| Compound | Space group | System | Method | Remark | Result |
|---|---|---|---|---|---|
| rhombohedral Li2CdZnP2 | R3m | neutral V_P (next to 1 Cd, 4 Li and 3 Zn), 24-atom simulation cell, with respect to the elemental phases | DFT-LDA | doubtful: it includes the strain energy of another functional's geometry | formation energy 2.68 eV |
| GaS | - | Pb_Ga in a sheet, site fraction 1/18 | r²SCAN | doubtful | electron affinity 4.37 eV |
| cubic Cu2O | Pn-3m | neutral V_Cu, supercell of 24 atoms, under oxygen-rich conditions | vdW-DF-cx | doubtful: it includes the strain energy of another functional's geometry | formation energy 0.05 eV |
| EuGe2-type CaSi2(11-20) surface | P-3m1 | 9.7 Å thick film | GGA-PBE | - | work function 3.95 eV |
| trigonal Ga4N2PAs | P3m1 | neutral V_Ga (next to 3 N), 32-atom simulation cell, with respect to the elemental phases | GGA-PBE | - | formation energy 2.97 eV |
| tetragonal Ta2Si(1 0 1) surface | I4/mcm | 7.9 Å thick film | GGA-PBE | - | density of states within about 0.2 eV of the Fermi level 0.816 states/eV per atom |
| trigonal CoNiCu(11-20) surface | P3m1 | 3.7 Å thick film | GGA-PBEsol | - | density of states within about 0.2 eV of the Fermi level 1.307 states/eV per atom; spin polarisation near the Fermi level -74.06 %; largest spin moment on one atom 1.891 μB |
| hexagonal InGaTe2 | P-6m2 | - | r2SCAN+D3(BJ) | - | mean electron effective mass 0.27 m_e |